DFT results

DFT (PBEsol) run on Ti3IrCo2 in P-3m1, no. 164 finished: lattice constant a = 4.241 Å, c = 10.38 Å, density = 9.317 g/cm³, mean nearest-neighbour distance = 2.549 Å, shortest interatomic distance = 2.508 Å
DFT-LDA run on PbAt2 in P63mc, no. 186, two-dimensional crystal, N = 4 layers finished: theoretical Eg^dir = 1.598 eV
SevenNet-l3i5 (machine-learned potential) run on Cr2Ag2SbS6 in C2/m, (010) surface, 10.7 Å film finished: surface energy = 0.34 J/m^2
hybrid DFT (HSE06) run on Ga5PAs3Sb in Cm, no. 8, Sn dopant on a Sb site (SnSb), 1-in-5 replacement finished: theoretical max. energy gap near EF = 0.729 eV, theoretical highest occupied to lowest unoccupied eigenvalue gap = 0.000 eV
hybrid DFT (HSE06) run on In4Al3As7 in Imm2, no. 44, Te dopant on an As site (TeAs) (next to 3 Al and 1 In), 1-in-14 replacement (remark: doubtful) finished: substitution energy E_sub = 1.16 eV
HSEsol run on Hf2Co2In (100) in P4/mbm, no. 127, 7.1 Å thick layer finished: density of states N(E) averaged over approximately EF ± 0.2 eV = 0.519 states/eV per atom
DFT (r2SCAN) run on PdPt2Sb2 in R-3m, no. 166, Ga dopant on a Sb site (GaSb), 1-in-14 replacement finished: density of states N(E) averaged over approximately EF ± 0.4 eV = 0.371 states/eV per atom
DFT (r2SCAN) run on Au5Cu in P-62m, (10-10) surface, 17.0 Å film finished: theoretical VBM–CBM gap = 0.00 eV
DFT (r2SCAN) run on NbMo2 (10-10) in P-3m1, no. 164, 3.9 Å thick layer (remark: doubtful) finished: density of states N(E) averaged over approximately EF ± 0.2 eV = 0.856 states/eV per atom
HSE03 run on InGa4As5 in Cm, neutral As vacancy (site 3 of 5), 30-atom cell (remark: doubtful: a missing or small moment may come from starting with too little spin, or none) finished: theoretical max. energy gap near EF = 0.215 eV, theoretical highest occupied to lowest unoccupied eigenvalue gap = 0.000 eV, net spin magnetic moment per cell = 0.000 μB, maximum local spin moment = 0.000 μB [measured: Ga0.8In0.2As (alloy, F-43m): band gap 1.13 eV (film, 300 K, direct; epitaxial single crystal on (100) GaAs, n = 1e17-1e18 cm-3, electroreflectance)]
hybrid DFT (HSE06) run on TaWMo in I4mm, no. 107 finished: theoretical VBM–CBM gap = 0.00 eV
MACE-MPA-0 (machine-learned potential) run on CaPdGa2Ge (100) in I4mm, no. 107, 6.2 Å thick layer finished: surface energy = 0.77 J/m^2
MACE-MPA-0 (machine-learned potential) run on Pb3Zn2S5 in C2/m, no. 12 finished: E_form = -0.50 eV per atom
DFT (PBEsol) run on Zr3GeO8 in Fmm2, no. 42, S dopant on an O site (SO) (3-fold site), 1-in-16 replacement finished: substitution energy E_sub = 4.81 eV
DFT (r2SCAN) run on Sc3Rh7P4 in C2/m, no. 12, neutral vacancy on the P sublattice (VP) (5-fold site), 28-atom host supercell finished: density of states N(E) averaged over approximately EF ± 0.4 eV = 0.464 states/eV per atom
r2SCAN+rVV10 run on SrMnF6 in R-3m, no. 166, Cl dopant on a F site (ClF), 1-in-24 replacement finished: net spin magnetic moment per cell = 12 μB, maximum local spin moment = 2.572 μB
DFT (r2SCAN) run on CoPtIr2Ge2Si6 in Pm finished: volume = 15.2 A^3/atom
hybrid DFT (HSE06) run on NaAgIn2Te4 (100) in I-42m, no. 121, 12.8 Å thick layer finished: surface energy = 0.49 J/m^2
DFT (r2SCAN) run on VPd5 (010) in Cmmm, no. 65, 5.7 Å thick layer finished: surface energy = 1.49 J/m^2
hybrid DFT (HSE06) run on Ba2AuSn3 in Fmmm, no. 69, Sb dopant on a Sn site (SbSn) (site 1 of 2), 1-in-12 replacement finished: density of states N(E) averaged over approximately EF ± 0.4 eV = 0.281 states/eV per atom
DFT (PBEsol) run on BaAlGaSe4 in Ama2, no. 40 finished: speed of sound (shear waves, polycrystal) = 1.904 km/s, ΘD (elastic) = 207.2 K
DFT (PBEsol) run on V2Pd in P4/nmm, no. 129, neutral vanadium-on-Pd antisite, 24-atom host supercell finished: density of states N(E) averaged over approximately EF ± 0.4 eV = 1.048 states/eV per atom, spin polarization near EF = -0.44 %, net spin magnetic moment per cell = 0.519 μB, maximum local spin moment = 0.296 μB
hybrid DFT (HSE06) run on Sr4SbTe2Cl (100) in I4/mmm, no. 139, 9.8 Å thick layer finished: electron affinity χ = 2.12 eV
DFT (r2SCAN) run on CaY2HfP4 in P2/m, Sc substituting for Hf, 1 in 4 finished: substitution energy E_sub = 0.01 eV
SevenNet-l3i5+D3(BJ) (machine-learned potential) run on Cs10AgAuO4Te2 in I4/mmm finished: E_form = -1.03 eV per atom
hybrid DFT (HSE06) run on ZnSiO3 in R3m, no. 160, N dopant on an O site (NO) (site 1 of 3), 4.76% N-doped finished: theoretical max. energy gap near EF = 2.829 eV, theoretical highest occupied to lowest unoccupied eigenvalue gap = 2.829 eV, net spin magnetic moment per cell = 1 μB, maximum local spin moment = 0.588 μB
hybrid DFT (HSE06) run on SnPtS2Te2 in Imm2, no. 44 (remark: doubtful: it includes the strain energy of another functional's geometry) finished: E_form = -0.32 eV per atom
vdW-DF-cx run on Y2Pd2In in P4/mbm finished: density of states N(E) averaged over approximately EF ± 0.4 eV = 0.601 states/eV per atom
DFT (r2SCAN) run on W5Mo in P4/mmm, (101) surface, 12.0 Å film finished: E_vac − EF = 4.05 eV
OFR2 run on HfPd4In3 in I4/mmm, no. 139, neutral Pd-on-Hf antisite (PdHf), 32-atom host supercell finished: density of states N(E) averaged over approximately EF ± 0.4 eV = 0.360 states/eV per atom
DFT (PBEsol) run on Zr2GaC MAX phase (11-20), 8.2 Å thick layer finished: E_vac − EF = 2.97 eV
BEEF-vdW run on TaW2S4Se2 in Cm, no. 8, neutral vacancy on the Se sublattice (VSe) (next to 1 Ta and 2 W), 27-atom host supercell finished: density of states N(E) averaged over approximately EF ± 0.4 eV = 0.407 states/eV per atom